Simulation summary

Compound & Symmetry & System & Functional & Remark & Result \\
\hline
ZnO & P6_3mc & IDB* configuration of the (10-10) inversion domain boundary, electron concentration 2×10²⁰ cm⁻³ & DFT-r2SCAN & - & dilatation normal to the fault plane 0.062 Å \\
SiC & P63mc & single Shockley stacking fault (3,1) on (0001), 4H polytype, Zhdanov numbers counted towards the Si face, with 2×10²⁰ free holes per cm³ & DFT-r2SCAN & - & dilatation normal to the fault plane 0.001 Å \\
Ru & Fm-3m & CTB on (111), 3% out-of-plane compression, with work against the resulting constant stress counted in the energy & DFT-r2SCAN & rough & dilatation normal to the fault plane -0.04 Å \\
the intrinsic stacking fault on (111) in a random zinc-blende Ga0.75In0.25Sb alloy & - & without segregation & DFT-r2SCAN & - & normal expansion of the fault 0.032 Å \\